1. bare non-crystalline InGaZnO4, surface Zn atom (bonded to 3 O, and to O of the adsorbate; 1.6 Å below the adsorbate-free surface's top heavy atom) beside intact adsorbed MeOH, adsorbed at a surface density of 0.86 × 10¹⁴ per cm²: r2SCAN on r2SCAN+rVV10 geometries (remark: one small patch, and a learned potential made the glass) ground-state partial charge on Zn from Bader analysis 1.31 e, Q_Bader of Zn (final state, incl. core-hole charge) 1.91 e